solid C8H12GeO8 (SMILES CC(=O)[O][Ge]([O]C(C)=O)([O]C(C)=O)[O]C(C)=O), molecular crystal, space group P-421c, 2 formula units per primitive cell, hypothetical packing copied from the Si analogue
functional: rev-vdW-DF2
remark: this method missed its lab check on differences between like compounds
ZPE(gas) − ZPE(crystal): -2.5 kJ/mol

SiI4(s), molecular crystal, space group Pa-3, 8 formula units per primitive cell
functional: rev-vdW-DF2
remark: this method missed its lab check on differences between like compounds
ZPE(gas) − ZPE(crystal): -1.0 kJ/mol

solid Rh(acac)(C2H4)2, molecular crystal, space group Pnma, 4 formula units per primitive cell
functional: rev-vdW-DF2
remark: this method missed its lab check on differences between like compounds
ZPE(gas) − ZPE(crystal): -3.4 kJ/mol